Simulation summary

cubic AlLi$_2$Rh (F$\bar{4}$3m); r2SCAN with spin–orbit coupling (remark: not checked against measurements); G/A (ballistic) across (001): 0.799 ×10¹⁵ S/m²; G/A (ballistic) across (110): 0.754 ×10¹⁵ S/m²; G/A (ballistic) across (111): 0.762 ×10¹⁵ S/m²; ballistic conductance per area, mean over all planes: 0.775 ×10¹⁵ S/m²
atomic S on the Al-terminated θ-CuAl2(001) surface, S at 1.4 at./nm², strongest binding site; RPBE on rescaled rev-vdW-DF2 geometries (remark: the same calculation in rev-vdW-DF2 missed its lab check on pure metals); sulfur chemisorption energy (gas reference: H$_2$S minus H$_2$, exothermic negative): -1.88 eV
Ga$_2$O$_3$ (amorphous), O atom (bonded to 3 Ga at 1.90 to 1.95 Å), sample 3, generated by quenching, no defect introduced; r2SCAN meta-GGA (remark: such values missed their lab check; a learned potential made the glass); C_Q(¹⁷O): 5.69 MHz; EFG tensor asymmetry: 0.68
regular In–O bond near the interface between amorphous InGaZnO$_4$ and amorphous Al$_2$O$_3$ on top of it, 2.0 Å into the amorphous InGaZnO4 from interface 1, total charge 0, reaction: In-O + NH3 → In-NH2 + H-O; r2SCAN+rVV10 + transition-state theory with a kT/h prefactor (remark: one path at one site in one model; the bonds that change differ from those named; an end point may not be fully relaxed; more than one step, with one saddle converged; not checked against measurements); log10 of the zero-point-energy-corrected forward reaction frequency in Hz (s⁻¹) at 125 °C: 2.2; log10 of the zero-point-energy-corrected forward reaction frequency in Hz (s⁻¹) at 400 °C: 6.8
gas-phase dissociative electron attachment e⁻ + SiH2(NsBu2) → SiH(NsBu2)⁻ + H; B2GP-PLYP-D3(BJ)//ωB97X-D3(BJ) (remark: not checked against measurements); E$_{th}$ (thermochemical, 0 K): 2.06 eV
an O vacancy near the interface of amorphous Al2O3 on β-Ga2O3(-201), 0.7 Å into the amorphous Al2O3 from interface 2, total charge 0, reaction: the O vacancy + H2 → 2 H on its cations; RPBE + transition-state theory with a kT/h prefactor (remark: one path at one site in one model; not checked against measurements); log10 of the zero-point-energy-corrected forward reaction frequency in Hz (s⁻¹) at 125 °C: 10.7; log10 of the zero-point-energy-corrected forward reaction frequency in Hz (s⁻¹) at 400 °C: 11.8; log10 of the ZPE-corrected reverse rate constant in s⁻¹ at 125 °C: -2.7; log10 of the ZPE-corrected reverse rate constant in s⁻¹ at 400 °C: 3.9
clean (001)-oriented C54 TiSi$_2$ surface, C atom (in C2H5; bonded to 3 H and C, and to Ti of the surface) of reacted GaEt3 (split into C4H10Ga (on Si and Ti) and C2H5 (on Si and Ti)), surface concentration Γ = 0.64 nm⁻²; r2SCAN ΔSCF on r2SCAN+rVV10 geometries (remark: not checked against measurements; the thin slab distorts; the surface is metastable, as it has a lower form; other products may be lower); binding-energy shift of the C 1s photoemission line, vacuum-referenced by adding the adsorbate-free surface's work function, relative to C attached to 3 H and one C in gas-phase GaEt3: -1.24 eV; initial-state part of the C 1s shift (relative to C bonded to 3 H and C in gaseous GaEt3, after adding the adsorbate-free surface's work function): 1.17 eV; final-state (screening) part of the C 1s shift (relative to C bonded to 3 H and C in gaseous GaEt3, after adding the adsorbate-free surface's work function): -2.41 eV
Ru(acac)2(CO)2 adsorbed on Al-terminated RuAl(100), acac: acetylacetonate; detailed balance with unit sticking on rev-vdW-DF2 (remark: this method missed its lab check on binding energies); log10 k$_{des}$ (s⁻¹) at 200 °C: -21.2; log10 k$_{des}$ (s⁻¹) at 300 °C: -13.6; log10 k$_{des}$ (s⁻¹) at 400 °C: -8.3
α-quartz silica (P3$_2$21), complex of a fluorine atom occupying an oxygen lattice site and a carbon atom occupying a silicon lattice site (F$_{O}$–C$_{Si}$), most favourable atomic arrangement for each defect charge; r2SCAN meta-GGA (remark: the supercell may bias an open shell's anisotropy; not checked against measurements); lowest principal elastic dipole moment at charge 0 (positive sign: defect expands the lattice): -4.9 eV; P$_2$ (q = 0), elastic dipole tensor eigenvalue with P$_1$ ≤ P$_2$ ≤ P$_3$ (positive for expansion): -3.6 eV; maximum eigenvalue of the elastic dipole tensor P$_{ij}$ for q = 0 (positive = expansive): 6.4 eV
Y in place of Zr paired with a vacancy of O at the 180° domain wall on (010) in polar orthorhombic (Pca21) ZrO2, with the tetragonal pattern kept and the polar layers in register, charge +1, defect at (0, 0, 0) and (-0.25, -0.25, 0.25) of the non-polar parent's cell, 3-fold O site, one defect per 54 Å² of wall; r2SCAN+rVV10 (remark: not checked against measurements; the wall slides freely from some places; uncorrected for its images' field, which can attract the wall); E$_b$ to the domain wall (positive if attractive): 1.080 eV
Al(CH$_3$)$_3$ adsorbed on the Ru(0001) surface precovered with 13.8 × 10^14 Al atoms/cm², 1.02 nm² surface supercell; optB88-vdW//rev-vdW-DF2 (remark: the same calculation in rev-vdW-DF2 missed its lab check on clean surfaces; an adsorbed state may be short-lived; it binds differently on the clean surface); ΔE$_{ads}$ relative to the clean surface (positive = weaker adsorption): 1.09 eV
aqueous Si(OH)$_2$F-OSiH$_3$ + H$_2$F$_3$⁻ reaction (Si–O cleavage, SiO$_2$ cluster model), with 3 extra explicit water molecules and 1 M etchant, via an associative route; ωB97M-V/C-PCM//B3LYP-D4 (remark: this method missed its lab check); Gibbs energy change ΔG for forming the prereaction complex from the separated reactants at 25 °C: 24.9 kJ mol⁻¹; ΔG$_{TS1}$ relative to the sum of the isolated reactants (Si–F bond making, T = 25 °C): 41.3 kJ mol⁻¹; G(adduct intermediate) − G(separated reactants) at 25 °C: 15.6 kJ mol⁻¹; relative Gibbs energy of TS2 at 25 °C (Si-O cleavage and 2 H transfers, separated reactants set to zero): 34.5 kJ mol⁻¹; Gibbs free energy of the product complex relative to the separated reactants at 25 °C: 11.8 kJ mol⁻¹
a-In–Ga–Zn–O with cation ratio In:Ga:Zn = 1:3:2, Ga atom (bonded to 4 O; 3.58 Å from the defect) at an O vacancy holding one H (charge +1; as H on metal; the missing O was bonded to 1 In, 1 Ga and 2 Zn; nearest metals Ga at 1.7 Å, Zn at 2.1 Å, Zn at 2.3 Å, In at 2.8 Å and Ga at 3.5 Å); LAK on r2SCAN geometries (remark: such values missed their lab check; a learned potential made the glass); ⁷¹Ga NMR quadrupolar coupling parameter C_Q: 8.5 MHz
hcp Ru(0001) / Mo-terminated A15 Mo3Si(001) junction, sequence from the lowest layer up, 15:4 near-coincidence of surface cells, strains within 1.1%, 14° rotation between one crystal's close-packed rows and the next's; LAK + Landauer transport (remark: the same calculation in r2SCAN missed its lab check on sharp joins of pure metals; an idealized interface; may not be converged); specific resistance: 1.25 fΩ m²; mean electron reflectivity seen from the lower Ru: 72.5 %; R̄ for electrons incident from the upper Mo$_3$Si: 43.1 %; Landauer conductance per unit area: 0.4641 ×10¹⁵ S/m²
the reaction MoF6(g) + 7/2 SiH3N(CH3)2(g) → MoSi2(s) + 3/2 SiF4(g) + 7/2 HN(CH3)2(g) + 7/2 H2(g); CCSD(T) with measured sublimation enthalpies and rev-vdW-DF2's formation energy of the solid; reaction enthalpy at 298 K: -10.05 eV
perovskite (SrTiO$_3$)_8 cell with Sc occupying 1 and Ta occupying 1 of the Ti positions, lowest-energy configuration found, zero stress, space group P1, pseudocubic axes a ≤ b ≤ c, single-domain response at 0 K and constant strain; GGA-PBEsol (remark: the same calculation in r2SCAN+rVV10 missed its lab check; a very soft mode makes the permittivity uncertain along one axis; functionals give different space groups; the cell is polar, so this may be a frozen ferroelectric's response; omits the quantum motion that keeps real SrTiO3 non-polar); smallest eigenvalue of the static dielectric tensor: 66.0; second-largest eigenvalue of the total (electronic + ionic) dielectric tensor: 159; largest eigenvalue of the static dielectric tensor: 256
O vacancy close to the Ge(001)/Al$_2$O$_3$ interface, 3.4 Å into the amorphous Al2O3 from interface 2, the lower (001) face of Ge against Al2O3, at a site bonded to 3 Al, Fermi level at the VBM of Ge, against O2 molecules; r2SCAN meta-GGA (remark: one site in one model; includes a wider rearrangement of the stack; not converged with the cell's size; not checked against measurements); formation energy, charge state +1: 5.99 eV
NH$_3$ elimination from gaseous ZrCl$_4$(NH$_3$)⁺ yielding ZrCl$_4$⁺; ωB97M-V//ωB97X-D3(BJ) (remark: not checked against measurements); dissociation energy D_0: 2.23 eV
gaseous PhNMe2, name: N,N-dimethylaniline; r2SCAN-D4//ωB97X-D3(BJ) (remark: this method's mean absolute error is over its lab check's limit); ionisation energy (vertical): 7.11 eV
additional Rh atom dissolved in a-SiC:H (42% H), charge state 0, ground-state site in each structural model, averaged over models; r2SCAN meta-GGA (remark: this method missed its lab check; the glass is a bond-switching model; charge or spin leaves the guest in some cells); d$_{NN}$ of Rh: 1.69 Å
reconstructed, F-bearing fluorinated monoclinic ZrO$_2$($\bar{1}$11) after substitution of F for O (4.5 O sites per nm², 2 F per site), surface unit cell of 1.33 nm²; r2SCAN+rVV10 (remark: a rebuilt layer, which a real surface needn't reach; from a provisional projection); avg. F-Zr ICOHP (added F bonded to 3 Zr, ≥1 of them over 0.6 Å above it): -2.37 eV; avg. F-Zr ICOBI bond order (added F bonded to 3 Zr, ≥1 of them over 0.6 Å above it): 0.25
the reaction O2* → 2 O* on Mo/N-terminated β-Mo2N(001); harmonic transition-state theory on RPBE//rev-vdW-DF2 (remark: it probably has a faster way to split; no saddle, as the path falls straight to the products; a reactant or product has no intact minimum); log₁₀(k_−1/s⁻¹), reverse step, per site with θ = 1 for each reacting adsorbate, T = 300 °C: -17.1
amorphous In-Ga-Zn oxide (In:Ga:Zn = 10:1:1), O atom (bonded to 2 In, 1 Ga and 1 Zn; 3.63 Å from the defect) at an O vacancy holding two H (charge +2; as one H on metal and a hydroxyl; the missing O was bonded to 2 In, 1 Ga and 1 Zn; nearest metals In at 2.1 Å, Zn at 2.2 Å, In at 2.2 Å, Ga at 2.4 Å and Ga at 3.7 Å); HSE06 on r2SCAN geometries (remark: such values missed their lab check; a learned potential made the glass); C_Q(¹⁷O): 3.07 MHz
Nb(CO) on Si-terminated NbSi$_2$(10$\bar{1}$2); RPBE//rev-vdW-DF2 (remark: the same calculation in rev-vdW-DF2 missed its lab check; the surface itself rearranges); E$_f$ (vs. Nb(s), CH$_4$(g), H$_2$O(g), H$_2$(g)): 1.61 eV